Calculated properties

compound & symmetry & case & method & remark & result \\
\hline
Sc4ZrTi3Co8 & Pm-3m & - & DFT (r2SCAN) & doubtful & formation energy -0.36 eV/atom \\
TaCrGaC & P6̄m2 & - & DFT (r2SCAN) & - & lattice constant a 3.024 Å; lattice constant c 13.14 Å \\
TaAsTe & Immm & (100)-oriented surface, d_slab = 5.4 Å & DFT (PBEsol) & - & work function 4.52 eV \\
K₂RuCl₄Br₂ & I4/mmm & - & DFT (PBEsol) & - & magnetic moment 0.22 μB/atom \\
ZrTi3N2 & Amm2 & (010) surface, 13.9 Å film & MS1 & doubtful: it includes the strain energy of another functional's geometry & surface energy 2.22 J/m2 \\
InSn₅ & Cmmm & - & hybrid DFT (HSE06) & doubtful: it includes the strain energy of another functional's geometry & formation energy 0.14 eV/atom \\
Ge₂Sb₄S₃Te₅ & Cm & neutral Te vacancy defect (site 4 of 5), 42-atom simulation cell, with respect to the elemental phases & revTPSS & doubtful: it includes the strain energy of another functional's geometry & formation energy 1.25 eV \\
Hf₄AlP & P4/mcc & substitutional Ti on the Hf site, 1 out of 16 & hybrid DFT (HSE06) & - & density of states within about 0.4 eV of the Fermi level 0.421 states/eV per atom \\
Mg₂LaPt & Cmcm & - & DFT (PBEsol) & - & elastic Debye temperature 248.6 K \\
ZrFe2OsB2 & Cmmm & - & WC & doubtful: it includes the strain energy of another functional's geometry & energy of mixing from ZrFe3B2 and ZrOs3B2 in the P6/mmm structure -8.328 meV/atom \\
Mn3Ga2Al & Cmmm & (100) surface, 7.6 Å film & HISS & - & largest spin moment on one atom 4.289 μB \\
NaTiS₂ & - & (112̄0)-oriented slab, thickness ≈ 10 Å & TM & - & work function 3.56 eV \\